First-principles data

With harmonic transition-state theory on rev-vdW-DF2, we obtain for W(CO)$_{5}$(a) → W(CO)$_{4}$(a) + CO(a) on the tungsten (110) surface (remark: this method missed its lab check on barriers; a ligand is bound by another atom than usual; the barrier may be too low, as DFT didn't follow the whole path) a log₁₀(k_−1/s⁻¹), reverse step, per site with θ = 1 for each reacting adsorbate, T = 300 °C of 7.5.